DFT results

## NiAsO4 (space group P21/c)
r2SCAN+U results
net spin moment: 0.2 μB per atom